Simulation summary

Bi5TiNbWO15 (C2); r²SCAN; 6s-projected electron count per Bi site in the occupied bands 1.8; bismuth 6s band centre (filled states only, valence band top at zero) -8.03 eV; 6p-projected electron count per Bi site in the occupied bands 1.3; bismuth 6p band centre (filled states only, valence band top at zero) -3.52 eV; 3d-projected electron count per Ti site in the occupied bands 2.0; titanium 3d band centre (filled states only, valence band top at zero) -3.08 eV
ZrFe5B2 (Immm); r²SCAN; CIELAB lightness 81; CIELAB a* 0.00; CIELAB b* 5; C* 5